Cd₄PbS₃Se₂ (C2/m) was studied in LDA (remark: doubtful: it includes the strain energy of another functional's geometry), where its enthalpy of formation equals -0.54 eV/atom. Within PET-MAD-S 1.6 (machine-learned potential), Au₂RbCsBr₂F₄ (Cm) is found to have a V/N of 26.9 Å3/atom.